crystal  symmetry  functional  energy of mixing from SnSi3 and SnGe3 in the Fmm2 structure [meV/atom]
ordered Sn$_{0.25}$Si$_{0.5}$Ge$_{0.25}$  Fmm2  PW91  12.38